Computed values

Compound, Case, Method, Remark, Shortest bond length Cu-Cu [Å], Longest bond length Cu-Cu [Å], Bond length Cu-Cl (to the adsorbate) [Å]
bare Cu(111), "surface Cu atom (bonded to 9 Cu, and to Cl of the adsorbate; level with the adsorbate-free surface's top heavy atom; one of 6 alike) beside the adsorbed product of the step MoOCl4 → MoOCl3* + Cl*, coverage 1.14 per nm²", r2SCAN+rVV10, may be in another magnetic state; the product may have lower forms, 2.49, 2.56, 2.41